Computed values

Cl atom transfer from adsorbed WCl₃ to the Si-terminated (112) surface of tetragonal WSi₂, leaving WCl₂* / rev-vdW-DF2 (remark: this method puts whole depositions too far uphill) / ΔEr (each adsorbed species calculated separately): -0.40 eV
BH₃* + Br* → BH₂* + HBr* on Mo(111) / rev-vdW-DF2 (remark: not checked against measurements) / ΔEr (each adsorbed species calculated separately): 2.25 eV
CH₂CHCCH* + O* → CHCHCCH* + OH* on Rh(211) / RPBE//rev-vdW-DF2 (remark: not checked against measurements) / ΔEr (each adsorbed species calculated separately): -0.07 eV
the reaction N(CH3)2* + N2H4* → HN(CH3)2* + NH2NH* on Mo/N-terminated β-Mo2N(001) / rev-vdW-DF2 (remark: not checked against measurements) / ΔEr (each adsorbed species calculated separately): -0.59 eV
a-Si₃N₄ with an areal density of 4.3 per nm² for NH₂ and 4.3 per nm² for NH, reaction N-H* + MoO2Cl2 → N-MoO2Cl* + HCl at a full inhibitor layer of benzotriazole (bound by benzotriazole + NH2* → C6H4N3* + NH3; 3.4 per nm²), cell footprint 1.16 nm² / ωB97M-V//r2SCAN+rVV10 (remark: not checked against measurements; its edge-sharing tetrahedra may be unusually reactive; one patch of a glass that a learned potential made; other bonds change too; the by-product is still bonded; the slab has a lower form) / E_rxn (isolated reactants to intermediate, byproduct retained): -0.25 eV
reaction Ta(N(CH3)2)2N* → Ta(N(CH3)2)N* + N(CH3)2* on N-terminated ε-TaN(10-11) / RPBE//rev-vdW-DF2 (remark: this method puts whole depositions too far uphill) / ΔEr (each adsorbed species calculated separately): 0.16 eV
the reaction Ru(Me-amd)2(CO)2* + O* → Ru(Me-amd)(CO)2* + CH3NC(CH3)(O)NCH3* on Ru(10-11), Me-amd: N,N'-dimethylacetamidinate / optB88-vdW//rev-vdW-DF2 (remark: this method puts whole depositions too far uphill) / ΔEr (each adsorbed species calculated separately): 0.06 eV
amorphous HfO₂ with 6.7 OH/nm², reaction O-H* + Hf(NMe2)4 → O-Hf(NMe2)3* + HNMe2 (Hf(NMe2)4 = tetrakis(dimethylamido)hafnium) at a full inhibitor layer of (diethylamino)trimethylsilane (bound by SiMe3(NEt2) + H* → SiC3H9* + C4H11N; 2.5 per nm²), less one molecule per cell,, cell footprint 1.19 nm² / rev-vdW-DF2//r2SCAN+rVV10 (remark: not checked against measurements; includes a rearrangement of the surface; one patch of a glass that a learned potential made) / energy of the separated products relative to the separated reactants: -1.15 eV